Calculated properties

formula  space group  system  functional  remark  result
(100) Au$_2$SnBi surface  Pmmn, No. 59  6.6 Å thin film  r2SCAN  -  density of states within about 0.2 eV of the Fermi energy 0.505 states/eV per atom
AgIn  P2$_1$/m, No. 11  -  r2SCAN  -  density of states within about 0.2 eV of the Fermi energy 0.281 states/eV per atom; average band velocity magnitude at E$_F$ 11.43 10⁵ m/s
Nb$_2$W$_5$  R$\bar{3}$m, No. 166  -  r2SCAN  -  density of states within about 0.2 eV of the Fermi energy 0.389 states/eV per atom
(001) Pd$_3$PtGe$_2$ surface  C2/c, No. 15  3.8 Å thin film  HSE06  -  density of states within about 0.2 eV of the Fermi energy 0.328 states/eV per atom
(001) YSc$_2$Te$_4$ surface  C2/m, No. 12  19.2 Å thin film  PBEsol  -  density of states within about 0.2 eV of the Fermi energy 0.545 states/eV per atom
(010) Au$_3$Sb$_2$ surface  Ibam, No. 72  22.7 Å thin film  r2SCAN  -  density of states within about 0.2 eV of the Fermi energy 0.420 states/eV per atom
(110) Ag$_7$Cu$_3$ surface  P4/mmm, No. 123  4.0 Å thin film  PBEsol  -  density of states within about 0.2 eV of the Fermi energy 0.296 states/eV per atom
(10$\bar{1}$0) Ba$_2$Al surface  P$\bar{6}$2m, No. 189  15.2 Å thin film  r2SCAN  -  density of states within about 0.2 eV of the Fermi energy 1.177 states/eV per atom
rock-salt ThC  Fm-3m  (001) surface, 7.9 Å film  rMS-RPBEl  -  density of states within about 0.2 eV of the Fermi energy 0.375 states/eV per atom
(010) Fe$_4$Co surface  Fmmm, No. 69  5.9 Å thin film  optB88-vdW  -  density of states within about 0.2 eV of the Fermi energy 1.014 states/eV per atom; spin polarisation in the vicinity of the Fermi level -40.58 %; maximum site-projected spin moment 2.723 μB
Nb5Au  Cmmm  (100) surface, 6.9 Å film  PBEsol  -  density of states within about 0.2 eV of the Fermi energy 1.267 states/eV per atom
(001) TaNb$_{11}$ surface  Immm, No. 71  4.9 Å thin film  vdW-DF2  -  density of states within about 0.2 eV of the Fermi energy 0.975 states/eV per atom
(100) CoPtNi$_2$ surface  I$\bar{4}$m2, No. 119  5.4 Å thin film  PBEsol  -  density of states within about 0.2 eV of the Fermi energy 1.486 states/eV per atom; spin polarisation in the vicinity of the Fermi level -67.69 %; maximum site-projected spin moment 2.022 μB
(110) Y$_2$AuAg$_3$ surface  P4mm, No. 99  5.2 Å thin film  PBEsol  -  density of states within about 0.2 eV of the Fermi energy 0.874 states/eV per atom
HfZr2TiTe8  P2/m  sheet, 2 layers  r²SCAN+D3(BJ)  doubtful  density of states within about 0.2 eV of the Fermi energy 0.217 states/eV per atom
HfAuCuIn  F-43m  (110) surface, 9.2 Å film  mTASK  -  density of states within about 0.2 eV of the Fermi energy 0.377 states/eV per atom